Calculations on CrSi3 (space group Pmma, no. 51) with PET-OMat, harmonic, on a structure that the potential relaxed and DFT didn't yield a MLIP-predicted lowest ω_opt(Γ) (< 0 if imaginary) of 56 cm⁻¹, a MLIP highest zone-center phonon frequency without the non-analytical correction of 518 cm⁻¹, a lowest vibrational wavenumber among modes that double the unit cell (machine-learned force field, negative when imaginary) of 20 cm⁻¹, a most negative phonon frequency (MLIP, 0 if no imaginary modes) of 0 cm⁻¹, an upper limit of the phonon spectrum predicted by an ML potential of 518 cm⁻¹ and an average vibrational frequency calculated with a machine-learned force field of 304 cm⁻¹.
With r²SCAN+U, we obtain for ZrTi2O6 (space group Pbcn, no. 60) an enthalpy of formation of -3.48 eV per atom.
Calculations on the (010) surface of Ca4Y4Mn2Fe2GaZr3O24 (space group Cc) with r2SCAN meta-GGA yield an E_vac − E_VBM of 4.98 eV.
With r2SCAN meta-GGA, we obtain for AlSi (space group P21/m) an enthalpy of formation of 0.08 eV per atom.
With the learned potential PET-MAD, at its own relaxed structure and not DFT's, we obtain for Hf2Ge (space group I4/mmm, no. 139) a volume V after geometry optimisation with a machine-learned force field of 19.46 Å3/atom, a MLIP formation energy (MLIP-relaxed structures) of -0.587 eV per atom and a ΔE_MLIP vs. competing phases (all phases MLIP-relaxed) of 129 meV atom⁻¹.
With r2SCAN meta-GGA, we obtain for BaMg3O4 (space group P2_1/m, no. 11) a volume per atom of 12.9 Å3/atom.
Calculations on Gd3Nb4O3 (space group I4/mmm, no. 139) with r2SCAN meta-GGA yield a computed bandgap energy of 0.00 eV.
With r²SCAN+U, we obtain for LaCo2F7 (space group P2_1, no. 4) a crystal density of 5.02 g/cc and an energy relative to competing phases of 44 meV atom⁻¹.
Calculations on ScCr2Co (space group Pmma) with r2SCAN meta-GGA yield an enthalpy of formation of -0.11 eV per atom.
With DFT-LDA, we obtain for MnS2 (space group Pa-3, no. 205) a modulus of rigidity of 107 GPa and a tensile modulus of 268 GPa.
Measurements on PtS (P42/mmc) find a band gap of 0.64 eV (thermal gap) and a density of 10.04 g/cm³ (298 K). Calculations on PtS (space group P42/m) with HSE06 hybrid DFT yield a computed smallest direct band-gap energy Eg,dir of 1.39 eV, a crystal density of 11.05 g/cc and an energy relative to competing phases of 53 meV atom⁻¹.
Calculations on Gd2Zn2O5 (space group C2/m, no. 12) with r2SCAN meta-GGA yield a volume per atom of 13.0 Å3/atom.